{"formula": "Ba2CaB2Te2Se4", "sg": "P-1", "xc": "SevenNet-0+D3(BJ) (machine-learned potential)", "formation enthalpy [eV atom⁻¹]": -1.07}
{"formula": "Ge3Si3C2", "sg": "Pmm2", "case": "at 1.5 GPa", "xc": "SevenNet-0 (machine-learned potential)", "remark": "doubtful: it relaxed to a cell whose proportions differ from the given one's by over 8%; without LO-TO splitting", "maximum zone-center phonon frequency (no LO-TO splitting) [cm^-1]": 699}
{"formula": "KNa2Au3SbP", "sg": "R3m", "case": "-0.8% biaxial strain in the (0001) plane", "xc": "r²SCAN", "strain energy Es [meV atom⁻¹]": 0.543, "average in-plane stress (tensile positive) [GPa]": -0.444}
{"formula": "RbLi2YCl6", "sg": "R-3", "case": "at 4 GPa", "xc": "r²SCAN", "volume [Å^3/atom]": 24.8}
{"formula": "Pt2CuAl", "sg": "P4/mmm", "xc": "HISS", "average DOS within approximately ±0.4 eV of the Fermi level [states/eV per atom]": 0.166}
{"formula": "ZrHfS3Se", "sg": "P3m1", "xc": "SCAN+rVV10", "directionally averaged hole effective mass (harmonic mean) [m_e]": 0.322}
{"formula": "PbLu2O4", "sg": "Cmcm", "xc": "r²SCAN", "volume [Å^3/atom]": 14.5}
{"formula": "B2NP", "sg": "Pmc21", "xc": "GFN1-xTB (tight binding)", "longitudinal sound velocity vl (polycrystalline) [km/s]": 12.64, "S-wave velocity of the polycrystalline material [km/s]": 7.933, "θD from the mean sound velocity [K]": 1260}
{"formula": "Ti2WRh", "sg": "P4/mmm", "xc": "PET-OMat-S (machine-learned potential)", "second-order elastic constant C44 [GPa]": 73.74, "Voigt-Reuss-Hill Poisson ratio ν_VRH": 0.332, "longitudinal sound velocity vl (polycrystalline) [km/s]": 5.279, "S-wave velocity of the polycrystalline material [km/s]": 2.646, "θD from the mean sound velocity [K]": 354.7}
{"formula": "GaBNSb", "sg": "P3m1", "case": "+2.4% biaxial strain in the (0001) plane", "xc": "r²SCAN", "phonon resistivity ρph perpendicular to c at room temperature [μΩ-cm]": 41.99, "c-axis electron-phonon resistivity at room temperature [μΩ-cm]": 99.86, "electron-phonon coupling parameter": 0.355, "electronic mean free path at room temperature [nm]": 9.210}
{"formula": "MnCo3", "sg": "Pm-3m", "xc": "r²SCAN", "calculated VBM–CBM gap [eV]": 0.00}
{"formula": "ZnTl2SnP4", "sg": "I-42m", "xc": "GGA-PBEsol", "second-order elastic constant C44 [GPa]": 43.62, "maximum zone-centre phonon frequency ω_max of the modelled cell [cm^-1]": 327.2, "Voigt-Reuss-Hill Poisson ratio ν_VRH": 0.282, "longitudinal sound velocity vl (polycrystalline) [km/s]": 4.187, "S-wave velocity of the polycrystalline material [km/s]": 2.308, "θD from the mean sound velocity [K]": 263.4}